With PBEsol+U, we obtain for RbNiO6I (P312) (at 1.5 GPa) a mean atomic volume of 15 Å³/atom. With MACE-MPA-0+D3(BJ) (machine-learned potential), we obtain for TiHfCa<sub>2</sub>O<sub>6</sub> (P4/mcc, #124) a mean atomic volume of 12 Å³/atom. With LDA+SOC, we obtain for Al<sub>5</sub>W (R32, #155) a mean atomic volume of 15 Å³/atom. With r2SCAN-L, we obtain for CoBaAgH<sub>6</sub> (F-43m, #216) a mean atomic volume of 11 Å³/atom. Calculations on VFe2Pt2 (C2/m) (+2% uniaxial strain along [010]) with PET-OMat-S (machine-learned potential) yield a mean atomic volume of 14 Å³/atom. With r2SCAN, we obtain for monoclinic Cu<sub>2</sub>SiS<sub>3</sub> (at a pressure of 5 GPa) a mean atomic volume of 17 Å³/atom. With HSE06, we obtain for Pd<sub>3</sub>MnTi<sub>4</sub> (P4/mmm, #123) a mean atomic volume of 15 Å³/atom. With Stillinger-Weber (force field), we obtain for Zn<sub>3</sub>Cd<sub>3</sub>S<sub>2</sub>Se<sub>4</sub> (P3m1, #156) a mean atomic volume of 24 Å³/atom.